Simulation summary

* an O vacancy in amorphous In-Ga oxide (In:Ga = 2:1), mean over sites: HISS (remark: a learned potential made the glass; not checked against measurements) E_m,min for one vacancy hop, q = +2 0.61 eV
* an interstitial H2 molecule in amorphous In-Ga-Zn oxide (In:Ga:Zn = 1:3:2), mean over sites beside voids: r2SCAN meta-GGA (remark: a learned potential made the glass; not checked against measurements) minimum activation energy for one-step splitting of H2 into one metal-bonded H and one OH group at charge 0 0.77 eV, smallest site-to-site hopping barrier of H2 (one hop, charge 0) 0.95 eV
* O vacancy holding two H in amorphous In-Ga-Zn oxide (In:Ga:Zn = 4:2:3), site average: HSE06 hybrid DFT (remark: a learned potential made the glass; not checked against measurements; in r2SCAN it would probably ionise first at some sites; a larger cell would probably lower r2SCAN's barrier at most sites) H2 formation barrier from two metal-bound H (lowest single hop, charge state 0) 1.46 eV
* hydrogen interstitial defect in amorphous In-Ga-Zn oxide of metal composition In:Ga:Zn = 2:3:1, site average: HSE06 hybrid DFT (remark: a learned potential made the glass; not checked against measurements; in r2SCAN it would probably ionise first at some sites) minimum single-hop migration barrier of H among metal sites, q = -1 0.93 eV
* a-InGaZnO4 (cooled at 3 K/ps) with interstitial H, mean over 3 sites with 1 In + 1 Ga + 1 Zn around the hydroxyl's O: HSE06 hybrid DFT (remark: a learned potential made the glass; not checked against measurements) lowest one-hop O–O proton transfer barrier, q = +1 0.71 eV
* V_OH defect (one H inside an O vacancy) in a-In-Ga-Zn-O with In:Ga:Zn = 3:1:1, site average: DD-PBE0 (remark: a learned potential made the glass; not checked against measurements; in r2SCAN it would probably ionise first at some sites) lowest elementary-step barrier for H leaving a metal to become a hydroxyl, charge +1 1.17 eV, minimum single-hop migration barrier of H among metal sites, q = +1 1.40 eV
* H2 interstitial in amorphous Ga2O3, mean of void-adjacent sites: HSE06 hybrid DFT (remark: a learned potential made the glass; not checked against measurements) minimum activation energy for one-step splitting of H2 into one metal-bonded H and one OH group at charge 0 0.91 eV, smallest site-to-site hopping barrier of H2 (one hop, charge 0) 1.38 eV
* interstitial H in amorphous In-Ga-Zn oxide (In:Ga:Zn = 2:2:1), mean over 3 sites with 2 Ga around the hydroxyl's O: HSE06 hybrid DFT (remark: a learned potential made the glass; not checked against measurements) lowest one-hop O–O proton transfer barrier, q = +1 0.70 eV
* hydrogen interstitial defect in a-Ga-Zn-O, Ga/Zn = 1/1, mean over 5 sites with 2 Ga around the hydroxyl's O: HSE06 hybrid DFT (remark: a learned potential made the glass; not checked against measurements) lowest one-hop O–O proton transfer barrier, q = +1 0.68 eV
* hydrogen interstitial defect in a-In-Zn-O, In/Zn = 5/1, site average: HSE06 (relaxed in HSE06) (remark: a learned potential made the glass; not checked against measurements; in r2SCAN it would probably ionise first at some sites; a larger cell would probably lower r2SCAN's barrier at some sites) minimum single-hop migration barrier of H among metal sites, q = -1 0.82 eV
* interstitial H in amorphous In2O3, mean over sites: r2SCAN meta-GGA (remark: a learned potential made the glass; not checked against measurements) lowest one-hop O–O proton transfer barrier, q = +1 0.56 eV
* hydrogen interstitial defect in amorphous In-Ga-Zn oxide of metal composition In:Ga:Zn = 2:1:1, N = 4 sites, environment 1 In + 1 Zn, mean: HSE06 hybrid DFT (remark: a learned potential made the glass; not checked against measurements; in r2SCAN it would probably ionise first at some sites) minimum single-hop migration barrier of H among metal sites, q = -1 0.99 eV
* interstitial H in amorphous Ga-Zn oxide (Ga:Zn = 1:2), mean over 4 sites with 1 Ga + 1 Zn around the site: HSE06 hybrid DFT (remark: a learned potential made the glass; not checked against measurements; in r2SCAN it would probably ionise first at some sites) minimum single-hop migration barrier of H among metal sites, q = -1 0.95 eV
* O vacancy holding two H in amorphous In-Ga-Zn oxide (In:Ga:Zn = 4:1:1), site average: HISS (remark: a learned potential made the glass; not checked against measurements; in r2SCAN it would probably ionise first at some sites) minimum single-hop migration barrier of H among metal sites, q = 0 1.03 eV
* hydrogen interstitial defect in amorphous In-Ga-Zn oxide of metal composition In:Ga:Zn = 5:1:3, site average: HSE06 (relaxed in HSE06) (remark: a learned potential made the glass; not checked against measurements) lowest one-hop O–O proton transfer barrier, q = +1 0.73 eV
* hydrogen interstitial defect in a-In-Zn-O, In/Zn = 2/1, mean over 4 sites with 2 In around the hydroxyl's O: HSE06 hybrid DFT (remark: a learned potential made the glass; not checked against measurements) lowest one-hop O–O proton transfer barrier, q = +1 0.91 eV
* an O vacancy holding two H in amorphous In-Ga-Zn oxide (In:Ga:Zn = 1:1:2), mean over sites: HSE06 hybrid DFT (remark: a learned potential made the glass; not checked against measurements; in r2SCAN it would probably ionise first at some sites) minimum single-hop migration barrier of H among metal sites, q = 0 0.92 eV, H2 formation barrier from two metal-bound H (lowest single hop, charge state 0) 1.24 eV, min. single-hop barrier (2 metal-bound H → 1 metal-bound H + OH, charge 0) 1.10 eV
* hydrogen interstitial defect in a-In-Zn-O, In/Zn = 1/3, site average: HSE06 (relaxed in HSE06) (remark: a learned potential made the glass; not checked against measurements; only 7 of 28 sites gave a value; in r2SCAN it would probably ionise first at some sites; a larger cell would probably lower r2SCAN's barrier at most sites) lowest elementary-step barrier for H leaving a metal to become a hydroxyl, charge -1 1.05 eV
* H_O in a-InGaO (In:Ga = 1:1), site average: r2SCAN meta-GGA (remark: a learned potential made the glass; not checked against measurements; in r2SCAN it would probably ionise first at some sites) lowest elementary-step barrier for H leaving a metal to become a hydroxyl, charge +1 1.15 eV, minimum single-hop migration barrier of H among metal sites, q = +1 1.55 eV
* hydrogen interstitial defect in amorphous In-Ga-Zn oxide of metal composition In:Ga:Zn = 2:1:3, site average: HISS (remark: a learned potential made the glass; not checked against measurements) lowest one-hop O–O proton transfer barrier, q = +1 0.61 eV
* H_O in a-InGaO (In:Ga = 3:1), N = 3 sites, environment 1 In + 2 Ga, mean: HSE06 hybrid DFT (remark: a learned potential made the glass; not checked against measurements; in r2SCAN it would probably ionise first at some sites) lowest elementary-step barrier for H leaving a metal to become a hydroxyl, charge +1 1.01 eV, minimum single-hop migration barrier of H among metal sites, q = +1 1.12 eV
* hydrogen interstitial defect in amorphous In-Ga-Zn oxide of metal composition In:Ga:Zn = 1:2:1, site average: DD-PBE0 (remark: a learned potential made the glass; not checked against measurements) lowest one-hop O–O proton transfer barrier, q = +1 0.81 eV
* hydrogen interstitial defect in a-In-Zn-O, In/Zn = 1/1, average over 5 sites with 2 Zn around the site: HSE06 hybrid DFT (remark: a learned potential made the glass; not checked against measurements; in r2SCAN it would probably ionise first at some sites; a larger cell would probably lower r2SCAN's barrier at some sites) minimum single-hop migration barrier of H among metal sites, q = -1 0.48 eV
* oxygen vacancy in amorphous mixed Ga–Zn oxide, metal ratio Ga:Zn = 2:1, site average: r2SCAN meta-GGA (remark: a learned potential made the glass; not checked against measurements) E_m,min for one vacancy hop, q = +2 0.77 eV
* two H at a single O vacancy site in amorphous In Ga oxide with In and Ga in the atomic ratio 1:2, site average: HSE06 (relaxed in HSE06) (remark: a learned potential made the glass; not checked against measurements; a larger cell would probably lower r2SCAN's barrier at some sites) H2 formation barrier from two metal-bound H (lowest single hop, charge state 0) 1.91 eV, min. single-hop barrier (2 metal-bound H → 1 metal-bound H + OH, charge 0) 1.30 eV
* two H at a single O vacancy site in amorphous In Zn oxide with In and Zn in the atomic ratio 1:2, site average: HSE06 (relaxed in HSE06) (remark: a learned potential made the glass; not checked against measurements; a larger cell would probably lower r2SCAN's barrier at some sites) H2 formation barrier from two metal-bound H (lowest single hop, charge state 0) 1.26 eV, min. single-hop barrier (2 metal-bound H → 1 metal-bound H + OH, charge 0) 1.14 eV
* interstitial H2 molecule in 1:4:1 amorphous In-Ga-Zn oxide (ratio In:Ga:Zn), mean of void-adjacent sites: r2SCAN meta-GGA (remark: a learned potential made the glass; not checked against measurements) smallest site-to-site hopping barrier of H2 (one hop, charge 0) 1.13 eV, minimum activation energy for one-step splitting of H2 into one metal-bonded H and one OH group at charge 0 0.75 eV
* hydrogen interstitial defect in a-Ga-Zn-O, Ga/Zn = 1/5, site average: DD-PBE0 (remark: a learned potential made the glass; not checked against measurements; a larger cell would probably lower r2SCAN's barrier at most sites) lowest elementary-step barrier for H leaving a metal to become a hydroxyl, charge -1 1.13 eV
* V_O defect in amorphous In-Ga-Zn oxide, In/Ga/Zn = 10/1/1, site average: HSE06 hybrid DFT (remark: a learned potential made the glass; not checked against measurements) E_m,min for one vacancy hop, q = +2 0.51 eV
* hydrogen interstitial defect in amorphous In-Ga-Zn oxide of metal composition In:Ga:Zn = 3:2:1, site average: r2SCAN meta-GGA (remark: a learned potential made the glass; not checked against measurements; in r2SCAN it would probably ionise first at some sites) minimum single-hop migration barrier of H among metal sites, q = -1 0.75 eV
* oxygen vacancy in amorphous mixed In–Ga oxide, metal ratio In:Ga = 1:5, O site coordinated to 3 Ga, mean of 13 sites: HSE06 hybrid DFT (remark: a learned potential made the glass; not checked against measurements) E_m,min for one vacancy hop, q = +2 0.73 eV
* hydrogen interstitial defect in a-In-Zn-O, In/Zn = 1/5, site average: HSE06 (relaxed in HSE06) (remark: a learned potential made the glass; not checked against measurements; only 9 of 24 sites gave a value; a larger cell would probably lower r2SCAN's barrier at most sites) lowest elementary-step barrier for H leaving a metal to become a hydroxyl, charge -1 1.12 eV